Calculated properties

Q: What does r2SCAN give for Nb4SnC2N (No. 187)?
A: The Fermi-level density of states is 0.37 per eV per atom.

Task: estimate the r2SCAN result for Cu2NiSn (No. 59).
Answer: Fermi-level density of states 0.39 per eV per atom

Q: What does r2SCAN give for Sr2InGa7 (P-4m2)?
A: The Fermi-level density of states is 0.23 per eV per atom.

Q: What does r2SCAN give for Co6NiP4 (No. 187)?
A: The Fermi-level density of states is 0.38 per eV per atom.

Q: What does r2SCAN give for Nb6SbTe (Pm-3)?
A: The Fermi-level density of states is 0.41 per eV per atom.

Task: estimate the r2SCAN result for BaPt3AuGa (P-6m2).
Answer: Fermi-level density of states 0.31 per eV per atom

Q: What does r2SCAN give for Pd2RhS2 (No. 72)?
A: The Fermi-level density of states is 0.43 per eV per atom.

Task: estimate the r2SCAN result for Ce2Sc2Si2C (No. 139).
Answer: Fermi-level density of states 0.36 per eV per atom